Simulation summary

formula & system & functional & remark & surface stress along the cell's 6.76 Å edge (positive if tensile) [N/m] & surface stress perpendicular to the cell's 6.76 Å edge (positive if tensile) [N/m] & magnitude of the shear surface stress along the cell's 6.76 Å edge [N/m] \\
\hline
isolated slab with 6 metal-atom layers built from bulk P21/c ZrO$_{2}$ in the ($\bar{1}$11) orientation & with 2 H2O taken up on each face per 44 Å² cell & r2SCAN+rVV10 & not checked against measurements & 1.74 & 2.11 & 0.60 \\